DFT results

An N atom (bonded to 2 C) of intact adsorbed 1,2,4-triazole on Al2O3 (amorphous, 7.2 surface OH per nm²) (surface concentration Γ = 0.90 nm⁻²) was studied in r2SCAN on r2SCAN+rVV10 geometries (remark: one small patch, and a learned potential made the glass; the surface is metastable, as it has a lower form), where its Bader charge on N in the ground state equals -1.26 e, its final-state Bader charge of N, including the core-hole charge equals -1.10 e and its extra electrons in the adsorbate's Bader volumes with the core hole relative to the ground state (overestimate of charge transfer) equals 0.10. Within r2SCAN on r2SCAN+rVV10 geometries, an N atom (in C8H25N4Sn; bonded to 2 C and Sn; one of 2 alike) of reacted Sn(NMe2)4 (turned into C8H25N4Sn (with H from the slab, on Ga and O)) on InGaZnO4 (amorphous, 6.9 surface OH per nm²) (surface concentration Γ = 0.86 nm⁻²) (remark: one small patch, and a learned potential made the glass; the surface is metastable, as it has a lower form; other products may be lower) is found to have a Bader charge on N in the ground state of -1.29 e, a final-state Bader charge of N, including the core-hole charge of -1.19 e, an extra electrons in the adsorbate's Bader volumes with the core hole relative to the ground state (overestimate of charge transfer) of 0.15 and an initial-state N 1s CLS range over like atoms (max − min) of 0.17 eV. An N atom (in C6H18N3Sn; bonded to 2 C and Sn; one of 2 alike) of reacted Sn(NMe2)4 (split into C6H18N3Sn (on Al and Ru) and C2H6N (on Al and Ru)) on bare RuAl(110) (coverage 1.00 per nm²) was studied in r2SCAN on r2SCAN+rVV10 geometries (remark: other products may be lower), where its Bader charge on N in the ground state equals -1.29 e, its final-state Bader charge of N, including the core-hole charge equals -1.20 e and its extra electrons in the adsorbate's Bader volumes with the core hole relative to the ground state (overestimate of charge transfer) equals 0.65. Silicon-site vanadium in beta-Si3N4 (charge +1, atom: N with 2 Si at 1.77 Å and 1 V at 1.80 Å, 1.8 Å from the defect) was studied in r2SCAN, where its ground-state Bader charge of N equals -1.87 e and its defect-induced change in the Bader charge on nitrogen equals 0.44 e.